Computed values

| formula | case | functional | remark | result |
|---|---|---|---|---|
| gallium vacancy near the interface of an Al2O3 layer on the Ga-terminated GaAs(001) surface | 6.1 Å into the GaAs from interface 1, the upper cation-terminated (001) face of GaAs against Al2O3, at a site bonded to 4 As, Fermi level at the VBM of GaAs, against α-Ga | DFT-HSE06 | one site in one model; not converged with the cell's size; a broken-symmetry spin state; a hybrid's energy for a metal is a doubtful reference; not checked against measurements | ΔH_f (q = -1) 4.32 eV |
| CH3CCH3* on tetragonal MoSi2(110) (Mo/Si termination) | - | optB88-vdW//rev-vdW-DF2 | the same calculation in rev-vdW-DF2 missed its lab check | formation energy (reference species: CH4(g), H2(g)) 1.83 eV |
| CHCHCHCHCCHCH adsorbate on Rh(100) | - | r2SCAN+rVV10//rev-vdW-DF2 | the same calculation in rev-vdW-DF2 missed its lab check | formation energy (reference species: CH4(g), H2(g)) 5.89 eV |
| Ir(PF3)4 adsorbed on Ir(111) precovered with 5.0 P per nm² | 1.61 nm² cell | r2SCAN+rVV10//rev-vdW-DF2 | the same calculation in rev-vdW-DF2 missed its lab check on clean surfaces | reaction energy to form it from solid iridium and gaseous HF, PH3 and H2 -9.63 eV |
| cyclo[CCHCHCHCH] adsorbed on Si-terminated NiSi2(111) precovered with 5.2 CH3 per nm² | 1.15 nm² of surface per periodic cell | optB88-vdW//rev-vdW-DF2 | the same calculation in rev-vdW-DF2 missed its lab check on clean surfaces | formation energy (reference species: CH4(g), H2(g)) 6.06 eV; change in adsorption energy relative to the clean surface (positive = weaker binding) 0.54 eV |
| Hf(NH2)Cp2 adsorbed on Hf/N-terminated HfN(100) | - | r2SCAN+rVV10//rev-vdW-DF2 | the same calculation in rev-vdW-DF2 missed its lab check | reaction energy to form it from solid hafnium and gaseous CH4, NH3 and H2 8.09 eV |
| BBr2 adsorbed on Mo(111) | - | optB88-vdW//rev-vdW-DF2 | the same calculation in rev-vdW-DF2 missed its lab check; some starts fell apart, so it may be short-lived | ΔE_f (vs. HBr(g), BH3(g), H2(g)) -3.49 eV |
| N on O's site near the interface of amorphous HfO2 on amorphous InGa3Zn2O8 | 2.3 Å into the amorphous InGa3Zn2O8 from interface 1, at a site bonded to 2 Ga + 1 In, Fermi level at the VBM of amorphous InGa3Zn2O8, against N2 molecules and O2 molecules | HISS | one site in one model; includes a wider rearrangement of the stack; not converged with the cell's size; not checked against measurements | ΔH_f (q = +3) -4.14 eV; ΔH_f (q = +2) -1.22 eV; ΔH_f (q = +1) 1.45 eV; ΔH_f (q = -1) 7.62 eV |
| interstitial O near the interface of Al2O3 on GaN(0001) | 2.2 Å into the GaN from interface 1, the Ga face, (0001), of GaN against Al2O3, bonded to 4 Ga at charge +2, bonded to 3 Ga at charge -2, Fermi level at the VBM of GaN, against O2 molecules | HISS | one site in one model; includes a wider rearrangement of the stack; the defect moves or rebonds away from this site; its depth differs with its charge; not checked against measurements | ΔH_f (q = +1) -1.10 eV |
| Ti(CH3)Cp2 adsorbed on N/Ti-terminated TiN(100) | - | optB88-vdW//rev-vdW-DF2 | the same calculation in rev-vdW-DF2 missed its lab check | E_f [reference phases: Ti(s), CH4(g), H2(g)] 9.21 eV |
| atomic H adsorbed on Si-terminated TaSi2(10-12) precovered with 5.9 Si per nm² | 1.53 nm² of surface per periodic cell | r2SCAN+rVV10//rev-vdW-DF2 | the same calculation in rev-vdW-DF2 missed its lab check on clean surfaces; the search may have missed a lower arrangement of the layer | formation energy referenced to gas-phase H2 -0.43 eV; change in adsorption energy relative to the clean surface (positive = weaker binding) 0.03 eV |
| CH3CH(CH3)N/NiAl(100) (Al-terminated) | - | r2SCAN+rVV10//rev-vdW-DF2 | the same calculation in rev-vdW-DF2 missed its lab check | ΔE_f (vs. CH4(g), NH3(g), H2(g)) 1.22 eV |
| interstitial H near the interface of SiO2 on Si(001) | 0.4 Å into the amorphous SiO2 from interface 1, bonded to 1 O at charge +1, bonded to 1 Si at charge -1, Fermi level at the VBM of Si, against H2 molecules | DFT-HSE06 | one site in one model; not checked against measurements | ΔH_f (q = +1) 0.57 eV; ΔH_f (q = -1) 2.24 eV |
| adsorbed Ti(C6H6) on Si–Ti-terminated C54-TiSi2(131) (lattice constants ordered a < b < c) | - | optB88-vdW//rev-vdW-DF2 | the same calculation in rev-vdW-DF2 missed its lab check | E_f [reference phases: Ti(s), CH4(g), H2(g)] 4.20 eV |
| interstitial hydrogen near the interface between Al2O3 and Ge(001) | 0.9 Å into the amorphous Al2O3 from interface 1, the upper (001) face of Ge against Al2O3, bonded to 1 O at charge +1, bonded to 1 O at charge -1, Fermi level at the VBM of Ge, against H2 molecules | DFT-HSE06 | one site in one model; includes a wider rearrangement of the stack; the H stays a proton, with its electrons on the stack's own atoms; not checked against measurements | ΔH_f (q = 0) -0.18 eV; ΔH_f (q = -1) -0.26 eV |
| C2H5 on Me-amd-precovered Ru(0001) (3.1 Me-amd/nm²) | 1.59 nm² cell, Me-amd: N,N'-dimethylacetamidinate | optB88-vdW//rev-vdW-DF2 | the same calculation in rev-vdW-DF2 missed its lab check on clean surfaces | formation energy (reference species: CH4(g), H2(g)) 1.36 eV |
| oxygen vacancy (V_O) close to the interface between amorphous La2O3 and amorphous SiO2 | depth 2.9 Å in a-La2O3 from interface 2, site with 4 La bonds, Fermi level at the a-La2O3 valence-band maximum, referenced to O2 molecules | HISS | one site in one model; includes a wider rearrangement of the stack; the carrier is trapped on other atoms nearby; not converged with the cell's size; not checked against measurements | ΔH_f (q = +1) 1.56 eV |
| CCHCHCHCCHCHC adsorbate on Pt(111) | - | optB88-vdW//rev-vdW-DF2 | the same calculation in rev-vdW-DF2 missed its lab check | formation energy (reference species: CH4(g), H2(g)) 8.61 eV |
| a Ga vacancy near the interface of pseudomorphic In0.5Ga0.5As on InP(001) | 8.1 Å into the In0.5Ga0.5As from interface 1, at a site bonded to 4 As, Fermi level at the VBM of In0.5Ga0.5As, against α-Ga | DFT-r2SCAN | one site in one model; a broken-symmetry spin state; not checked against measurements | ΔH_f (q = -1) 3.64 eV |
| substitutional nitrogen (N_O) near the interface in an amorphous Al2O3-on-InGa3Zn2O8 stack, both layers amorphous | 0.2 Å into the amorphous InGa3Zn2O8 from interface 1, at a site bonded to 1 Al + 1 Ga + 1 Zn, Fermi level at the VBM of amorphous InGa3Zn2O8, against N2 molecules and O2 molecules | DFT-HSE06 | one site in one model; a nearby site is lower; a lower state of another sort isn't counted; includes a wider rearrangement of the stack; not converged with the cell's size; not checked against measurements | ΔH_f (q = +3) -1.68 eV |
| O vacancy holding one H in amorphous In-Ti oxide (In:Ti = 5:1) | site-averaged, E_F at the CBM, relative to ½O2 and ½H2 | DFT-HSE06 | a learned potential made the glass; not checked against measurements; single trapped electrons weren't searched, and may be lower in hybrids; some of its traps are shallow in r2SCAN, and may ionise in a larger cell; at some sites another trap is over 1 eV lower | charged-state formation energy (q = -1) 4.54 eV |
| interstitial O near the polar-face SiO2/4H-SiC interfaces, model 3 | 2.8 Å into the amorphous SiO2 from interface 1, the Si face, (0001), of 4H-SiC against SiO2, bonded to 2 Si at charge 0, bonded to 2 Si at charge -2, Fermi level at the VBM of 4H-SiC, against O2 molecules | DFT-HSE06 | one site in one model; not checked against measurements | ΔH_f (q = -1) 3.05 eV; ΔH_f (q = -2) 5.06 eV |
| N on O's site near the interface of SiO2 on the polar faces of Al0.25Ga0.75N | 5.5 Å into the amorphous SiO2 from interface 2, the N face, (000-1), of Al0.25Ga0.75N against SiO2, at a site bonded to 2 Si, Fermi level at the VBM of Al0.25Ga0.75N, against N2 molecules and O2 molecules | DFT-r2SCAN | one site in one model; not converged with the cell's size; not checked against measurements | ΔH_f (q = +2) 2.96 eV |
| CH3C(CH)CH3(ads) on RuAl(110) with Al/Ru termination | - | optB88-vdW//rev-vdW-DF2 | the same calculation in rev-vdW-DF2 missed its lab check | formation energy (reference species: CH4(g), H2(g)) 2.57 eV |